crystal  symmetry  case  method  result
Ni<sub>5</sub>Ga<sub>2</sub>N (nickel gallium nitride)  Imm2  no spin  DFT (r2SCAN)  formation energy -0.18 eV/atom
SrSi<sub>4</sub>O<sub>9</sub>  C2  -  DFT (r2SCAN)  volume 14.2 Å³/atom